Compound & Case & Functional & Remark & Result \\
\hline
H-transfer step from adsorbed AlHCl to the W(110) surface, AlHCl* → AlCl* + H* & - & r²SCAN+rVV10//rev-vdW-DF2 & the same calculation in rev-vdW-DF2 missed its lab check; no saddle, as the path falls straight to the products & energy of the proposed path's top above the adsorbed reactant 0.01 eV \\
Ti(CH$_{3}$)Br$_{3}$(ads) → TiBr$_{3}$(ads) + CH$_{3}$(ads) on Al$_{3}$Ti(110) with Al termination & - & rev-vdW-DF2 & this method missed its lab check; a stray imaginary mode, so a lower structure may lie near; no saddle was found on the path & energy of the proposed path's top above the adsorbed reactant 0.54 eV \\
Br atom transfer from adsorbed SiHBr$_{2}$ to the Si-terminated TaSi$_{2}$(10$\bar{1}$2) surface, leaving SiHBr* & - & r²SCAN+rVV10//rev-vdW-DF2 & the same calculation in rev-vdW-DF2 missed its lab check; no saddle was found on the path & energy of the proposed path's top above the adsorbed reactant 0.10 eV \\
Br atom transfer from adsorbed AlH(CH$_{3}$)Br to the Al-terminated Al$_{3}$Ta(110) surface, leaving AlH(CH$_{3}$)* & - & r²SCAN+rVV10//rev-vdW-DF2 & the same calculation in rev-vdW-DF2 missed its lab check; no saddle was found on the path; the top lies below the separated reactants or products & energy of the proposed path's top above the adsorbed reactant 0.33 eV; energy of the proposed path's top relative to the gas-phase reactant -1.93 eV \\
reaction Sc(C2H4)Cp2* → ScCp2* + C2H4* on Al/Sc-terminated Al3Sc(111) & - & rev-vdW-DF2 & this method missed its lab check; an earlier saddle may be higher; no saddle was found on the path & energy of the proposed path's top above the adsorbed reactant 0.17 eV \\
the reaction Al(CH3)2(Cp)* → Al(CH3)(Cp)* + CH3* on Al/Co-terminated CoAl(110) & - & rev-vdW-DF2 & this method missed its lab check; no saddle, as the path falls straight to the products; the top lies below the separated reactants or products & energy of the proposed path's top above the adsorbed reactant -0.06 eV; energy of the proposed path's top relative to the gas-phase reactant -1.96 eV \\
decomposition of adsorbed Ta(NH$_{2}$)Br$_{3}$ to adsorbed Ta(NH$_{2}$)Br$_{2}$ and adsorbed Br on the nitrogen-terminated (10$\bar{1}$1) face of ε-TaN & - & RPBE//rev-vdW-DF2 & no saddle, as the path falls straight to the products; the top lies below the separated reactants or products & energy of the proposed path's top above the adsorbed reactant -0.23 eV \\
reaction AlH2(Me-amd)* → AlH(Me-amd)* + H* on Rh(111) & Me-amd: N,N'-dimethylacetamidinate & optB88-vdW//rev-vdW-DF2 & the same calculation in rev-vdW-DF2 missed its lab check; a bond is so stretched that an adsorbate may be little more than its pieces; the path may not begin at the reactant's pose; no saddle was found on the path & energy of the proposed path's top above the adsorbed reactant 0.00 eV \\
the reaction Mo((CH3)3CNH)N* → MoN* + (CH3)3CNH* on Mo/N-terminated β-Mo2N(001) & - & RPBE//rev-vdW-DF2 & no saddle, as the path falls straight to the products & energy of the proposed path's top above the adsorbed reactant 1.24 eV \\
Co(PF$_{3}$)$_{3}$(ads) → Co(PF$_{3}$)$_{2}$(ads) + PF$_{3}$(ads) on CoSi$_{2}$(111) with Si termination & - & optB88-vdW//rev-vdW-DF2 & the same calculation in rev-vdW-DF2 missed its lab check; no saddle, as the path falls straight to the products & energy of the proposed path's top above the adsorbed reactant 0.47 eV \\
reaction Ru(dmpd)2* → Ru(CH3C(CH)CHC(CH2)CH3)(dmpd)* + H* on Ru(0001) & dmpd: 2,4-dimethylpentadienyl & RPBE//rev-vdW-DF2 & the barrier may be too low, as DFT didn't follow the whole path; no saddle, as the path falls straight to the products; the reactant is unbound in this method, so this means little & energy of the proposed path's top above the adsorbed reactant 0.61 eV \\
H loss from SiH$_{2}$* to give SiH* and H* on the Si-terminated (10$\bar{1}$1) facet of hexagonal-phase MoSi$_{2}$ & - & rev-vdW-DF2 & this method missed its lab check; no saddle was found on the path & energy of the proposed path's top above the adsorbed reactant 0.01 eV \\
the reaction SiH2Cl* → SiH2* + Cl* on Mo(111) & - & r²SCAN+rVV10//rev-vdW-DF2 & the same calculation in rev-vdW-DF2 missed its lab check; no saddle was found on the path & energy of the proposed path's top above the adsorbed reactant 0.01 eV \\
CuCl(a) → Cu(a) + Cl(a) dissociation step on the Al-terminated (001) facet of θ-CuAl$_{2}$ & - & optB88-vdW//rev-vdW-DF2 & the same calculation in rev-vdW-DF2 missed its lab check; the surface itself rearranges; no saddle, as the path falls straight to the products & energy of the proposed path's top above the adsorbed reactant 0.16 eV; energy of the proposed path's top relative to the gas-phase reactant -3.18 eV \\
H atom transfer from adsorbed SiHBr$_{3}$ to the Si-terminated NbSi$_{2}$(10$\bar{1}$2) surface, leaving SiBr$_{3}$* & - & rev-vdW-DF2 & this method missed its lab check; no saddle was found on the path & energy of the proposed path's top above the adsorbed reactant 0.00 eV; energy of the proposed path's top relative to the gas-phase reactant -0.47 eV \\
O-transfer step from adsorbed O$_{3}$ to the Ni(111) surface, O$_{3}$* → O$_{2}$* + O* & - & optB88-vdW//rev-vdW-DF2 & the same calculation in rev-vdW-DF2 missed its lab check; a stray imaginary mode, so a lower structure may lie near; it probably has a faster way to split; no saddle, as the path falls straight to the products & energy of the proposed path's top above the adsorbed reactant 0.49 eV \\
elementary step SiFI2* → SiI2* + F* at the Ni/Si-terminated (111) surface of NiSi & - & r²SCAN+rVV10//rev-vdW-DF2 & the same calculation in rev-vdW-DF2 missed its lab check; no saddle was found on the path & energy of the proposed path's top above the adsorbed reactant 0.53 eV \\
reaction Ni(CO)4* → Ni(CO)3* + CO* on Al/Ni-terminated NiAl(110) precovered with 2.1 C2H5 per nm² & supercell area of 0.94 nm² & rev-vdW-DF2 & this method missed its lab check on clean surfaces' barriers; an adsorbed state may be short-lived; no saddle was found on the path & energy of the proposed path's top above the adsorbed reactant 0.06 eV \\
RhCl$_{2}$* dissociation to RhCl* + Cl* on Si-terminated RhSi(011), a MnP-type structure indexed with b < a < c & - & optB88-vdW//rev-vdW-DF2 & the same calculation in rev-vdW-DF2 missed its lab check; no saddle was found on the path; the top lies below the separated reactants or products & energy of the proposed path's top above the adsorbed reactant -0.05 eV \\
reaction SiBr2N(CH3)2* → SiBrN(CH3)2* + Br* on Si-terminated ZrSi2(021) (axes c < a < b) & - & r²SCAN+rVV10//rev-vdW-DF2 & the same calculation in rev-vdW-DF2 missed its lab check; no saddle, as the path falls straight to the products & energy of the proposed path's top above the adsorbed reactant 0.19 eV \\
elementary step Ir(CH$_{2}$CHCH$_{2}$)$_{2}$(CH$_{2}$CCH$_{2}$)* → Ir(CH$_{2}$CHCH$_{2}$)$_{2}$* + CH$_{2}$CCH$_{2}$* on Si-terminated IrSi(011) (b < a < c setting) & - & optB88-vdW//rev-vdW-DF2 & the same calculation in rev-vdW-DF2 missed its lab check; the barrier may be far too high, as the path may not begin at the reactant's lowest pose; no saddle was found on the path & energy of the proposed path's top above the adsorbed reactant 0.84 eV \\
the reaction SiICH2CHCH2* → CH2CHCH2* + SiI* on Si-terminated NiSi2(111) & - & r²SCAN+rVV10//rev-vdW-DF2 & the same calculation in rev-vdW-DF2 missed its lab check; no saddle, as the path falls straight to the products & energy of the proposed path's top above the adsorbed reactant 0.76 eV \\
the reaction AlHF2* → AlF2* + H* on Ir(111) & - & r²SCAN+rVV10//rev-vdW-DF2 & the same calculation in rev-vdW-DF2 missed its lab check; a bond is so stretched that an adsorbate may be little more than its pieces; no saddle was found on the path & energy of the proposed path's top above the adsorbed reactant 0.23 eV \\
reaction Pt(cyclo[CH2CH2CHCHCH2CHCHCH])* → Pt* + cyclo[CH2CH2CHCHCH2CHCHCH]* on Si-terminated PtSi(011) (axes b < a < c) & - & optB88-vdW//rev-vdW-DF2 & the same calculation in rev-vdW-DF2 missed its lab check; a much lower path may exist; no saddle, and the path may rise further & energy of the proposed path's top above the adsorbed reactant 1.27 eV \\
the reaction Ru(CH3CH(CH2)CH3)Cl(CO)3* → Ru(CH3C(CH2)CH3)Cl(CO)3* + H* on Al-terminated RuAl(100) & - & optB88-vdW//rev-vdW-DF2 & the same calculation in rev-vdW-DF2 missed its lab check; the barrier may be too low, as DFT didn't follow the whole path; a much lower path may exist; no saddle was found on the path & energy of the proposed path's top above the adsorbed reactant 1.26 eV \\
Al(acac)Cl* → AlCl* + acac* on the Al/Rh-terminated RhAl(110) surface & acac: acetylacetonate & rev-vdW-DF2 & this method missed its lab check; no saddle was found on the path & energy of the proposed path's top above the adsorbed reactant 1.09 eV \\
the reaction PF3* → PF2* + F* on Al/Ir-terminated IrAl(110) & - & RPBE//rev-vdW-DF2 & no saddle, as the path falls straight to the products & energy of the proposed path's top above the adsorbed reactant 0.49 eV; energy of the proposed path's top relative to the gas-phase reactant -0.94 eV \\
breakdown of Co(PF$_{3}$)$_{3}$ already adsorbed on Co/Si-terminated CoSi(100) into Co(PF$_{3}$)$_{2}$* and PF$_{3}$* & - & RPBE//rev-vdW-DF2 & no saddle, as the path falls straight to the products & energy of the proposed path's top above the adsorbed reactant 0.00 eV \\
the reaction TiHCpCl2* → TiCpCl2* + H* on Al-terminated γ-TiAl(110) & - & rev-vdW-DF2 & this method missed its lab check; no saddle was found on the path & energy of the proposed path's top above the adsorbed reactant 0.01 eV \\
elementary step SiBrI* + * → SiBr* + I* on C54-TiSi$_{2}$(111) with Si termination & - & r²SCAN+rVV10//rev-vdW-DF2 & the same calculation in rev-vdW-DF2 missed its lab check; no saddle, as the path falls straight to the products & energy of the proposed path's top above the adsorbed reactant 0.45 eV \\
formation of TiN* and I* from adsorbed TiNI on (100)-oriented TiN with N/Ti surface termination & - & r²SCAN+rVV10//rev-vdW-DF2 & the same calculation in rev-vdW-DF2 missed its lab check; no saddle was found on the path & energy of the proposed path's top above the adsorbed reactant 1.23 eV \\
reaction COH* → OH* + C* on Sc/Si-terminated ScSi(010) (axes c < a < b) & - & r²SCAN+rVV10//rev-vdW-DF2 & the same calculation in rev-vdW-DF2 missed its lab check; the program warned about an electronic state; no saddle, as the path falls straight to the products & energy of the proposed path's top above the adsorbed reactant 0.00 eV \\